First-principles data

Within r2SCAN+rVV10//rev-vdW-DF2, the reaction cyclo[CH(SiH)CHCHCHCH]* → (Cp)* + SiH* on Si-terminated NbSi2(10-12) (remark: not checked against measurements) is found to have a ΔE_r (each adsorbed species calculated separately) of -0.25 eV.

the reaction SiF2CH3* → CH3* + SiF2* on Ir(111) was studied in rev-vdW-DF2 (remark: not checked against measurements), where its ΔE_r (each adsorbed species calculated separately) equals -0.30 eV.

Within rev-vdW-DF2//r2SCAN+rVV10, the reaction HfCl4 → HfCl3* + Cl* at a full inhibitor layer of thiophene (bound by thiophene → C4H4S*; 2.7 per nm²), less one molecule per cell, on pristine W(110) (cell footprint 1.48 nm²) (remark: not checked against measurements) is found to have a ΔE_r for forming the adsorbed products from the non-interacting reactants of -1.88 eV.

the elementary step CH3CH2CH* + * → CH3CH2C* + H* on C54-TiSi2(111) with Si termination was studied in rev-vdW-DF2 (remark: not checked against measurements), where its ΔE_r (each adsorbed species calculated separately) equals 0.08 eV.

Within ωB97M-V//r2SCAN+rVV10, the reaction Cl* + H* → HCl(g) (recombinative desorption; both atoms leave one Si atom) with both atoms from the first of two neighbouring top atoms that aren't dimerised (SiH-Cl and GeH-H) on Si(001)-(2×1) with all other surface sites capped by H (cell cross-section 2.36 nm² parallel to the surface) (remark: not checked against measurements) is found to have a reaction energy to the separated products of 2.50 eV, a reaction energy to the adsorbed products, before desorption of 2.32 eV and a desorption energy of the gas-phase product of 0.18 eV.

The reaction O-H* + HfCpCl3 → O-HfCl3* + CpH (HfCpCl3 = trichloro(cyclopentadienyl)hafnium) on amorphous SiO2 with a methylated surface, used as a model of SiOCH, having 2.8 Si-CH3 and 1.4 OH per square nanometer (cell footprint 1.45 nm²) was studied in r2SCAN+rVV10 (remark: not checked against measurements; one patch of a glass that a learned potential made; the slab may have a lower form), where its ΔE_r for forming the adsorbed products from the non-interacting reactants equals -0.74 eV, its ΔE_rxn (separated reactants → separated products) equals -0.07 eV, its E(separated products) − E(separated reactants), with the surface annealed equals -0.17 eV and its E_des of the gaseous product equals 0.67 eV.

The reaction OH* + imidazole → N2C3H3* + H2O on a-HfO2 with an OH site density of 6.7 sites/nm² (cell footprint 1.19 nm²) was studied in r2SCAN+rVV10 (remark: not checked against measurements; one patch of a glass that a learned potential made), where its ΔE_r for forming the adsorbed products from the non-interacting reactants equals -0.95 eV and its E(separated products) − E(separated reactants), with the surface annealed equals 0.62 eV.

Within rev-vdW-DF2, the reaction Al(C2H5)2(Cp)* → Al(C2H5)2* + (Cp)* on Al/Sc-terminated Al3Sc(111) (remark: this method puts whole depositions too far uphill) is found to have a ΔE_r (each adsorbed species calculated separately) of -1.00 eV.

surface decomposition of SiHI2* to SiI2* + H* on the Si termination of tetragonal-phase MoSi2(112) was studied in RPBE//rev-vdW-DF2 (remark: not checked against measurements; a pose with a barely broken bond is lower), where its ΔE_r (each adsorbed species calculated separately) equals -0.21 eV.

TiI₄(ads) → TiI₃(ads) + I(ads) on Al-terminated Al₃Ti(110) was studied in r2SCAN+rVV10//rev-vdW-DF2 (remark: this method puts whole depositions too far uphill; may include the slab's own magnetism), where its ΔE_r (each adsorbed species calculated separately) equals -0.06 eV.

the PH dissociation step (PH* → H* + P*) on IrSi(011) with Si termination in the b < a < c setting was studied in rev-vdW-DF2 (remark: not checked against measurements), where its ΔE_r (each adsorbed species calculated separately) equals 0.10 eV.

the reaction SiH3SiH2SiH2* → SiH3SiH2* + SiH2* on Si-terminated TiSi(210) (axes b < c < a) was studied in rev-vdW-DF2 (remark: not checked against measurements; an adsorbate has partly split), where its ΔE_r (each adsorbed species calculated separately) equals -0.18 eV.

the reaction CH2C(O)CHC* + O* → CHC(O)CHC* + OH* on Mo(110) was studied in optB88-vdW//rev-vdW-DF2 (remark: not checked against measurements), where its ΔE_r (each adsorbed species calculated separately) equals 1.17 eV.

Within rev-vdW-DF2//r2SCAN+rVV10, the reaction O-H* + O-Hf(NEtMe)3* → (O)2Hf(NEtMe)2* + HNEtMe (later ligand exchange; following O-H* + Hf(NEtMe)4 → O-Hf(NEtMe)3* + HNEtMe; the grafted Hf is bonded to two O of the surface) on amorphous InGaZnO4 surface bearing 6.9 OH groups per nm² (cell cross-section 1.16 nm² parallel to the surface) (remark: not checked against measurements; may be largely strain; one patch of a glass that a learned potential made) is found to have a reaction energy to the adsorbed products, before desorption of 0.05 eV.

Within optB88-vdW//rev-vdW-DF2, SiHI3(ads) → SiHI2(ads) + I(ads) on NiSi(111) with mixed Ni/Si termination (remark: not checked against measurements) is found to have a ΔE_r (each adsorbed species calculated separately) of -1.60 eV.

RuO2* → RuO* + O* on Ru/Si-terminated RuSi(110) with the CsCl structure was studied in RPBE//rev-vdW-DF2 (remark: this method puts whole depositions too far uphill; the surface itself rearranges), where its ΔE_r (each adsorbed species calculated separately) equals 0.39 eV.